Computed values

| compound | symmetry | system | functional | remark | result | experiment |
|---|---|---|---|---|---|---|
| TiSn2Se6 | C2/m | -3% biaxial strain in the (001) plane, other dimensions held | HSE06 | doubtful | calculated smallest direct gap 0.896 eV | - |
| RuZr₂N₃ | P3̄m1, trigonal | - | PET-OMat-S (machine-learned potential) | - | mean atomic volume 11.2 Å3/atom | - |
| SnTiHfS₆ | R3, rhombohedral | - | r2SCAN | doubtful: it includes the strain energy of another functional's geometry | ΔE_f -1.22 eV per atom | - |
| ordered HgS₀.₂Se₀.₆Te₀.₂ | R3m, rhombohedral | - | r2SCAN | - | mean atomic volume 30.0 Å3/atom | - |
| Fe₂Y₂CSi₂ | C2/m, monoclinic | pressure: 1.5 GPa | LDA | - | mean atomic volume 14.4 Å3/atom | - |
| V5Mo | P4/mmm | - | vdW-DF2 | - | density of states N(E) averaged over approximately E_F ± 0.2 eV 1.638 states/eV per atom | - |
| ordered Mg₀.₂₅Zn₀.₇₅S | P4̄3m, cubic | - | r2SCAN | doubtful: two programs disagree under PBEsol | lowest q = 0 optical phonon frequency ν_opt (minus sign if imaginary) 91.86 cm^-1 | - |
| PtIr₃Ge₄ | P4/mmm, tetragonal | - | PET-OMAD-S (machine-learned potential) | - | Voigt–Reuss–Hill shear modulus 13.24 GPa; Hill Young's modulus E_H 38.80 GPa; C11 257.6 GPa; C12 145.7 GPa; C13 159.5 GPa; C33 252.1 GPa | - |
| W2N | P63/mmc | +1.5% biaxial strain in the (10-10) plane | HSE06 | without LO-TO splitting | highest-frequency Γ mode without LO–TO splitting 575 cm^-1 | - |
| NbAu₃Se₄ | P4̄3m, cubic | - | SCAN | - | ΔE_f -0.40 eV per atom | - |
| Ir₈Mn | I4/mmm, tetragonal | - | r2SCAN | - | net magnetization 0.14 μB per atom | - |
| MoS3 | Imma | - | GFN1-xTB (tight binding) | - | mean atomic volume 19.4 Å3/atom | - |
| AgScGeO4 | I-4 | - | r2SCAN | - | direction-averaged hole mass m_h (harmonic mean) 4.364 m0 | - |
| MoNb₄Ta | Cmmm, orthorhombic | - | MACE-MPA-0 (machine-learned potential) | - | K_0 194 GPa | - |
| In₂ScYN₄ | Pmm2, orthorhombic | - | rev-vdW-DF2 | doubtful: it includes the strain energy of another functional's geometry | ΔE_f -0.91 eV per atom | - |
| ordered AlP₀.₇₅As₀.₂₅ | Pmm2, orthorhombic | - | GFN1-xTB (tight binding) | - | Θ_D (elastic) 437.8 K | - |
| Na₂MgSiSe₄ | I4̄2m, tetragonal | - | PBEsol | - | CBM effective mass 0.24 m0 | - |
| NiRu₂Mo | P6̄m2, hexagonal | pressure: 1.5 GPa | r2SCAN | - | (ρλ)_ab 5.453 10⁻¹⁶ Ω m²; ρ_0 × λ (∥ c) 6.594 10⁻¹⁶ Ω m² | - |
| InTi₄MgN₂ | P6̄m2, hexagonal | - | r2SCAN | - | calculated bandgap energy 0.00 eV | - |
| Ga₄SrO₇ | C2/c, monoclinic | +1.6% [001] uniaxial strain, lateral dimensions fixed | PBEsol | - | lowest q = 0 optical phonon frequency ν_opt (minus sign if imaginary) 73.27 cm^-1 | - |
| LaAsO4 | I41/a | - | MACE-MPA-0+D3(BJ) (machine-learned potential) | - | ΔE_f -2.62 eV per atom | LaAsO4 (P21/c): formation enthalpy -1556.9 kJ/mol (298 K) |
| Zn₇CaO₈ | P3m1, trigonal | - | PBEsol | doubtful | average high-frequency dielectric constant 4.830; directionally averaged long-wavelength refractive index 2.198 | - |
| Sr2ZnAlIn2 | P1 | - | HSE06 | - | density of states N(E) averaged over approximately E_F ± 0.4 eV 0.322 states/eV per atom | - |
| NaScS₂ | R3̄m, rhombohedral | constrained to the ScInS₂ lattice | PBEsol+SOC | - | calculated smallest direct gap 1.924 eV | - |